Simulation summary

Q: What does DFT-r2SCAN give for a neutral chlorine vacancy (V_Cl) (site 1 of 2) in BrCl₂HRb₄ in P2/m (32-atom supercell)?
A: The mean radial displacement of the defect's first coordination shell (positive outward) is 0.000 Å and the maximum host-atom displacement is 0.016 Å.

Q: What does DFT-r2SCAN give for a neutral germanium vacancy (V_Ge) (site 2 of 4) in C₂Ge₄Si₅Sn in P3m1 (36-atom supercell)?
A: The mean radial displacement of the defect's first coordination shell (positive outward) is -0.319 Å and the maximum host-atom displacement is 0.383 Å.

Q: What does DFT-PBEsol give for a neutral Ni vacancy in NiSi2 in I4/mmm (under -0.75% of biaxial strain in the (001) plane, 24-atom cell)?
A: The mean radial displacement of the defect's first coordination shell (positive outward) is -0.090 Å and the maximum host-atom displacement is 0.109 Å.

Q: What does DFT-PBEsol give for a neutral S vacancy in Zn3SSeTe in Imm2 (30-atom cell)?
A: The mean radial displacement of the defect's first coordination shell (positive outward) is -0.184 Å and the maximum host-atom displacement is 1.284 Å.